DFT results

compound, functional, remark, result
"bcc Na (110) grown on η′-Cu6Sn5 (100), fit 2", r2SCAN+rVV10, -, work of separation 1.16 J/m²; shortest distance across 2.84 Å; contact potential -1.69 eV
V in the Ni matrix (T = 600 K), r2SCAN, -, free energy of segregation to grain boundaries -0.190 eV; segregation energy at the deepest site -0.264 eV; volume added per dissolved atom 1.74 Å³
SnS/SnS2 heterobilayer, r2SCAN+rVV10, "unreliable, as it has next to no gap", binding energy 16.0 meV/Å²; spacing 3.31 Å; interface dipole -0.250 eV
cubic V3Sb (111) grown on trigonal La2O3 (0001), r2SCAN+rVV10, -, shortest distance across 1.93 Å; interface dipole 1.62 eV
"P-6m2 InSe(0001) on F-43m CdS(111)B, fit 2", r2SCAN+rVV10 with HSE06 band edges, -, valence offset (film less substrate) -0.000724 eV; conduction offset (film less substrate) -1.01 eV
tetragonal WO3 (001) on cubic BN (110), r2SCAN+rVV10 with HSE06 band edges, -, valence offset (film less substrate) -1.93 eV; conduction offset (film less substrate) -6.05 eV
trigonal Sc2C (0001) grown on rhombohedral InSe (0001), r2SCAN+rVV10, -, shortest distance across 2.62 Å; interface dipole -1.25 eV
C2/m Ni3Sn4(100) on I-42d AgGaS2(110), r2SCAN+rVV10 with HSE06 band edges, this method failed a lab check: a barrier's change between two metals on one substrate, electron barrier 1.08 eV; hole barrier 1.19 eV
trigonal CuScS2 (11-20) on tetragonal CuAlS2 (110), r2SCAN+rVV10 with HSE06 band edges, -, valence offset (film less substrate) 0.355 eV; conduction offset (film less substrate) -0.931 eV
cubic ZnS (110) grown on pyrochlore Gd2Sn2O7 (110), r2SCAN+rVV10, -, work of separation 0.842 J/m²; shortest distance across 1.99 Å; interface dipole 1.28 eV
amorphous HfO2/IrSr interface, r2SCAN, a learned potential made the glass, work function of the parted electrode 2.58 eV; unrelaxed work of separation 2.56 J/m²
MoSeTe/WSTe heterobilayer, r2SCAN+rVV10 with HSE06 band edges, -, electron barrier from the lower sheet into the upper -0.419 eV